Calculated properties

FeSeS (P21/c), (010) surface, 5.5 Å film; HSE (remark: doubtful: the k-points may have missed a band edge, or a crossing of bands); calculated band gap 1.80 eV
tetragonal CoPtCu (P4mm, no. 99), (110)-oriented surface, thickness t = 5.7 Å; WC; calculated band gap 0.00 eV
rhombohedral Ga4BP4Sb (R3m, no. 160), (11-20)-oriented surface, thickness t = 7.6 Å; HSE; calculated band gap 1.03 eV
orthorhombic PbHg4Se5 (Imm2, no. 44); HSE; calculated band gap 1.06 eV
monoclinic MgCd4S3Te2 (Cm, no. 8); GLLB-SC; calculated band gap 0.85 eV
trigonal CuRhAl3 (P3m1, no. 156); LAK; calculated band gap 0.00 eV
orthorhombic RhNi3Si2 (Pmc21, no. 26), (110)-oriented surface, thickness t = 9.6 Å; LDA; calculated band gap 0.00 eV
monoclinic Y2V2O7 (C2/m, no. 12), (110)-oriented surface, thickness t = 5.3 Å; HISS (remark: doubtful: the cells may be in different spin or electronic states, so their differences needn't come from the stated change); calculated band gap 3.28 eV
tetragonal MnAl (manganese aluminum) (P4/mmm, no. 123); LDA; calculated band gap 0.00 eV
tetragonal Pd3AuZn4 (P4/mmm, no. 123), (110)-oriented surface, thickness t = 8.2 Å; HSE; calculated band gap 0.00 eV
InBiSe2 (R3m), (11-20) surface, 6.3 Å film; HLE17; calculated band gap 1.00 eV
monoclinic ScBiS2 (C2/c, no. 15); GGA-PBEsol; calculated band gap 0.00 eV
tetragonal Au6AgIn2 (P42/mnm, no. 136), (100)-oriented surface, thickness t = 13.3 Å; HSE; calculated band gap 0.00 eV
tetragonal V5GaAl2 (I4/mmm, no. 139), (100)-oriented surface, thickness t = 5.5 Å; HISS; calculated band gap 0.00 eV
Mg3ZnAl (C2/m); HSE; calculated band gap 0.00 eV
tetragonal Ga3Al2N2P3 (I-4m2, no. 119), (100)-oriented surface, thickness t = 3.6 Å; r2SCAN+D3(BJ) (remark: doubtful: the cells may differ in a second way, such as a distortion that only some of them made, so their differences needn't come from the stated change); calculated band gap 1.41 eV